{"compound": "Sb2 Si1 Ti5", "space_group": "I4/mcm", "method": "DFT-r2SCAN", "theoretical density [g cm⁻³]": 6.14, "energy above the convex hull of competing phases [meV atom⁻¹]": -36, "cohesive energy (E_coh) [eV/atom]": 4.85, "D(EF) [per eV per atom]": 0.79}